NbMo (space group Cmmm), +1.5% shear strain between [010] and [100] by PET-OMAD-S (machine-learned potential) (remark: without LO-TO splitting) -> highest zone-center phonon frequency 236 cm-1
Cl1 Mn2 N1 (space group #156), (0001) in-plane biaxial strain of -1.2% by PBE -> calculated band gap 0.00 eV
HfSi2N4 (space group Pm), at 10 GPa by PET-OMat-S (machine-learned potential) -> volume 11.5 Å³/atom
Sc1 Te2 Tl1 (space group #140) by PBEsol -> volume 31.7 Å³/atom
Bi2 Br1 I1 (space group #8) by PBE+D3 -> mean electron effective mass 0.28 m_e
Mo2 Re1 S8 Ti1 (space group #44) by vdW-DF-C09 -> formation energy -1.18 eV/atom
NaNbCl6, sheet by PBE -> ionization energy 7.67 eV
molybdenum(IV) selenide, two-dimensional (2D) nanosheet, cell parameters taken from MoS<sub>2</sub> by PBE -> ionization energy 5.14 eV
Fe7Co3Pd3Ni (space group P4mm) by MACE-MPA-0 (machine-learned potential) -> lowest optical phonon at the zone centre (negative if imaginary) 49.17 cm⁻¹
Hf8 O13 (space group #148), (10-10) in-plane biaxial strain of -0.8% by PBE -> lattice constant c 14.82 Å, density 9.217 g/cm³, mean distance to the nearest neighbour 2.078 Å, shortest distance from Hf to its first shell of neighbours 1.991 Å, longest distance from Hf to its first shell of neighbours 2.238 Å, strain normal to the (10-10) plane 0.807 %
SnGe5N8 (space group R-3m), -2.4% biaxial strain in the (11-20) plane by PBEsol (remark: doubtful) -> hole mass (harmonic mean over directions) 1.068 m_e
Ca1 Ge2 Mn1 O6 (space group #15) by PBE+U -> formation energy -2.45 eV/atom
Cd1 Hg1 Se2 (space group #156) by PBEsol (remark: doubtful) -> shear modulus (Hill average) 13.67 GPa, Young's modulus (Hill average) 37.67 GPa, elastic constant C11 70.89 GPa, elastic constant C12 46.14 GPa, elastic constant C13 37.03 GPa, elastic constant C33 81.61 GPa
C5 Si3 Ti2 (space group #160), (0001) in-plane biaxial strain of +2.4% by PET-OMat-S (machine-learned potential) -> energy relative to the unstrained cell 16.01 meV/atom, mean in-plane stress, positive in tension 8.818 GPa
hexagonal H<sub>4</sub>NF, shear strain of +4.5% between the [1-100] and [0001] directions by PBE -> mean distance to the nearest neighbour 1.152 Å, shortest distance from F to its first shell of neighbours 1.655 Å, longest distance from F to its first shell of neighbours 1.679 Å
BiVS4 (space group P-6m2) by PBE+D3(BJ) -> density 5.364 g/cm³, mean distance to the nearest neighbour 2.569 Å, lattice constant a 3.418 Å, lattice constant c 11.88 Å, mean distance from the S site to its 3 nearest neighbours 2.569 Å